First-principles data

crystal	space group	theory	nearest-neighbour bond length d(Ru–O) [Å]	nearest-neighbour bond length d(Co–O) [Å]
orthorhombic CoRu$_{2}$O$_{6}$	No. 65	r2SCAN+U	1.91	1.96